First-principles data

Zn solute at the Ir Σ5(310)[001] STGB (fcc), dopant on Ir site, 4.28 dopant atoms/nm² by r2SCAN (remark: the solute changed the boundary's structure) => minimum Zn-Ir distance 2.68 Å, Bader partial charge on the Zn solute 0.72 e, expansion normal to the boundary relative to the clean boundary 0.01 Å